{"formula": "SrO-terminated tetragonal SrTiO3 (001), bare before modification, with 2.5 O/nm² substituted by 2 Cl each", "case": "surface area of 1.21 nm² per cell", "xc": "r2SCAN+rVV10", "remark": "a rebuilt layer, which a real surface needn't reach; from a provisional projection", "mean Cl–Ti bond ICOHP for added Cl coordinated by 4 Sr and 1 Ti atoms [eV]": -1.12, "average Cl–Ti bond order (ICOBI) for added Cl coordinated to 4 Sr and 1 Ti": 0.17, "mean Cl-Sr ICOHP for added Cl bonded to 4 Sr and 1 Ti [eV]": -0.67, "avg. Cl–Sr ICOBI, added Cl coordinated by 4 Sr and 1 Ti atoms": 0.09}